DFT results

Formula	Space group	Case	Functional	Result
Mg2Pt4AlGa3	C2/c	-	PET-OMAD-S (machine-learned potential)	G_Hill 33.30 GPa; VRH-averaged elastic modulus E 91.63 GPa; highest Gamma-point phonon wavenumber of the calculated cell 336.9 cm⁻¹; energy relative to the ordered Fmm2 structure 0.193 meV atom⁻¹; ν (Hill average) 0.376; polycrystalline P-wave velocity 3.960 km s⁻¹
TaTiAl10	R-3	-1.5% biaxial strain in the (11-20) plane	DFT-PBEsol	N(E) within ~0.4 eV of EF 0.441 states/eV per atom; ΔE vs. the undeformed cell 5.512 meV atom⁻¹; mean in-plane stress σ∥ (positive = tensile) -3.737 GPa